First-principles data

When Zr(NMe2)4 adsorbed on bare Cu(111) (coverage 0.67 per nm², intact) is calculated with vdW-DF2, the shortest N_ads–Cu_surf bond distance is 2.22 Å.